{"compound": "Nb2WAlC2", "space_group": "P63mc", "system": "neutral Al-on-W antisite defect, supercell size: 48 atoms", "method": "r2SCAN+SOC", "electronic DOS in a window of about ±0.4 eV centered on the Fermi energy [states/eV per atom]": 0.345}